Calculated properties

When Ni₄GaGe₃ [Pmc2₁] is calculated with G₀W₀@r2SCAN, the τ_e at 2 eV (G₀W₀) is 9.1 fs, the inelastic mean free path (IMFP) of 2 eV electrons from G₀W₀ is 5.5 nm, the inelastic mean free path (IMFP) of 5 eV electrons from G₀W₀ is 1.54 nm, the quasihole lifetime at 2 eV from one-shot GW is 5.5 fs and the inelastic mean free path (IMFP) of 2 eV holes from G₀W₀ is 0.5 nm.

We ran DFT-r2SCAN on Sc₄Sb₃S [Cmmm] and found that its theoretical density is 5.09 g/cm³, its energy relative to competing phases is 62 meV atom⁻¹, its cohesive energy E_c is 4.64 eV/atom and its electronic density of states at the Fermi level N(E_F) is 0.30 per eV per atom.

We ran r2SCAN+rVV10 on Cu5As2 [Ibam] and found that its theoretical density is 8.37 g/cm³, its energy relative to competing phases is 40 meV atom⁻¹, its cohesive energy E_c is 3.79 eV/atom and its electronic density of states at the Fermi level N(E_F) is 0.30 per eV per atom. Experiment gives Cu5As2 (koutekite) a density of 8.48 g/cm³.

When Hg₃WO₆ [P-1] is calculated with r2SCAN+rVV10, the E_form is -1.16 eV/atom.

We ran DFT-r2SCAN on HfZr₄C₅ [I4/mmm] and found that its total magnetic moment per atom is 0.00 μB/atom.

We ran DFT-HSE06 on AgZn₂AlTe₄ [I-4] and found that its theoretical energy gap is 1.83 eV.

When Th₂Hg₃Sn₃(112) surface [Pmmm] is calculated with DFT-r2SCAN, the surface energy is 0.74 J m⁻².

When the (110) surface of ThO2 [Fm-3m] is calculated with r2SCAN+rVV10, the surface energy is 1.47 J m⁻².

We ran DFT-r2SCAN on YPd₂Ga [Pnma] and found that its E_form is -0.92 eV/atom.

We ran Boltzmann equation in r2SCAN+U on α-Gd₂Mo₃O₁₂ and found that its proportion of κ_lat due to intermode phonon tunnelling at 300 K (Boltzmann transport, r²SCAN+U) is 40.00 % and its r2SCAN+U BTE mode-averaged phonon linewidth normalized by frequency at 300 K is 4.50 %.

We ran DFT-HSE06 on MoTe₂O₇ [P2₁/c] and found that its theoretical energy gap is 3.98 eV.

When CaTe3O8 [C2/c] is calculated with DD-r2SCANH with spin-orbit coupling, the theoretical energy gap is 4.47 eV.

We ran DFT-r2SCAN on Fe₇Al [Im-3m] and found that its E_form is -0.10 eV/atom.

We ran DFT-r2SCAN on In5Se8 [P-42m] and found that its theoretical density is 5.00 g/cm³, its energy relative to competing phases is 69 meV atom⁻¹, its cohesive energy E_c is 3.07 eV/atom and its electronic density of states at the Fermi level N(E_F) is 0.19 per eV per atom.

We ran DFT-r2SCAN on Li₂MnSnO₄ [Pc] and found that its e_33,max is 1.30 C m⁻², its maximum longitudinal piezoelectric strain coefficient is 24.1 pC/N, its maximum shear-mode piezoelectric charge coefficient is 29.6 pC/N, its piezoelectric d coefficient for hydrostatic loading is 3.5 pC/N and its maximum e31,f is 1.27 C m⁻².

When MgSn₂O₅ [Cmcm] is calculated with DFT-HSE06, the N_v*K* for holes (HSE06) is 4.5, the minimum effective mass of holes over all directions at the HSE06 level is 0.63 mₑ, the m_h* in the heaviest direction (HSE06) is 15.26 mₑ, the HSE06 minimum direct VB1–VB2 splitting near the VBM is 0.19 eV, the assured N_v*K* for holes (HSE06) is 4.2 and the assured DOS mass m_d* for holes from HSE06 is 3.78 mₑ.

We ran HSE06+D3 on Cu3Mg(OH)6Cl2 [P-3m1] and found that its relative contribution of four-phonon processes to the scattering of heat-carrying modes at 300 K, from the Boltzmann transport equation with HSE06 is 14.5 %, its κ-weighted median phonon MFP (HSE06, BTE, 300 K) is 32.4 nm and its κ_L enhancement of the isotopically pure crystal over natural abundance at 300 K in HSE06 is 2.1 %.

We ran DFT-r2SCAN on V₂Si [Pnma] and found that its mean atomic volume is 13.3 A^3/atom.

We ran Boltzmann equation in r2SCAN+U on Li₄NiSb₂O₈ [P2₁/c] and found that its proportion of κ_lat due to intermode phonon tunnelling at 300 K (Boltzmann transport, r²SCAN+U) is 18.00 % and its mean phonon Γ/ω (r2SCAN+U, 300 K) is 2.4 %.

When Ba₃Lu₂In₂O₉ [R32] is calculated with DFT-r2SCAN, the optical permittivity ε_opt is 4.20, the min. optical phonon freq. (Γ point) is 6 1/cm and the highest zone-centre vibrational frequency including the LO shift is 694 1/cm.

When Ta [Im-3m] is calculated with DFT-r2SCAN, the width of the spectral range with hyperbolic behavior is 0.00 eV, the chroma C* is 15, the lightness in CIE L*a*b* colour space is 68, the colour coordinate a* is 15, the color coordinate b* is -3 and the lowest plasma energy ħω_p over all polarisations is 8.85 eV.

When CdZn₃S₄(001) surface [I-42m] is calculated with DFT-r2SCAN, the surface energy is 0.71 J m⁻².

When double perovskite La₂ZnTiO₆ is calculated with DFT-HSE06, the total magnetic moment per atom is 0.00 μB/atom.

We ran DFT-HSE06 on beta-Sr₂SiO₄ [P2₁/c] and found that its theoretical direct band gap is 6.35 eV, its theoretical electronic band gap E_g with SOC included is 6.31 eV, its theoretical density is 4.51 g/cm³ and its energy relative to competing phases is -51 meV atom⁻¹. In experiments on Sr2SiO4 (orthorhombic, Pnma), the density is 4.5 g/cm³ (298 K).